## CsRbHfCl6 (F-43m)
AM05 results
remark: doubtful: it includes the strain energy of another functional's geometry
ΔHf: -1.96 eV per atom

## Mg2CaAsSb (P3m1, no. 156)
DFT-r2SCAN results
volume: 25.9 Å3/atom